{"formula": "orthorhombic molybdenum carbide (Mo₂C)", "sg": "Pbcn, no. 60", "case": "sulfur interstitial migration, parallel to [001], the direction of highest diffusivity, at equilibrium S replaces one C and pushes it off its site", "xc": "PBEsol + harmonic transition-state theory on rescaled r2SCAN geometries and vibrations", "remark": "not checked against measurements; the lowest interstitial has a host atom off its site, which may take a high barrier to reach; in the undisturbed crystal it would dissolve less, bind to vacancies more strongly and perhaps move faster; one saddle of the network is mostly a move of host atoms, with an assumed prefactor; most of the impurity would be trapped at vacancies, so a measured diffusivity would be lower; reaching this path from the most stable site may cost more", "common logarithm of the diffusion constant in m² s⁻¹ at 100 °C": -23.9, "common logarithm of the diffusion constant in m² s⁻¹ at 400 °C": -16.3, "common logarithm of the diffusion constant in m² s⁻¹ at 800 °C": -12.8, "apparent activation energy of the diffusion coefficient at 400 °C [eV]": 1.26, "base-10 logarithm of the Arrhenius prefactor for diffusion in m²/s at 400 °C": -6.9}
{"formula": "amorphous In-Zn-O with In:Zn = 1:3", "case": "O atom (bonded to 4 Zn at 1.90 to 2.06 Å), quenched structure 5, no defects", "xc": "r2SCAN meta-GGA", "remark": "such values missed their lab check; a learned potential made the glass", "¹⁷O quadrupolar coupling constant C_Q [MHz]": 2.03, "η (EFG)": 0.17}
{"formula": "H₂* on Si-terminated Mo₃Si(110) precovered with 8.9 Si*/nm²", "case": "simulation cell of 1.35 nm² in the surface plane", "xc": "r2SCAN+rVV10//rev-vdW-DF2", "remark": "the same calculation in rev-vdW-DF2 missed its lab check on clean surfaces; it binds differently on the clean surface", "shift in adsorption energy vs. the clean surface (positive if weaker) [eV]": 0.38}
{"formula": "bare Si₀.₅Ge₀.₅(100) in the p(2×2) buckled-dimer reconstruction", "case": "F atom (in F5W; bonded to W; F-W 1.86 Å) of reacted WF6 (split into F5W (on Ge and Si) and F (on Si)), areal coverage of 0.82 per square nanometer", "xc": "r2SCAN on r2SCAN+rVV10 geometries", "remark": "one random arrangement of the alloy; other products may be lower; less sure, as electrons probably drifted into a level that the hole pulls down", "Bader charge of F with the core hole (hole charge included) [e]": 0.05, "number of electrons gained by the adsorbate on core-hole formation from Bader analysis, which overestimates the charge transfer": 0.70}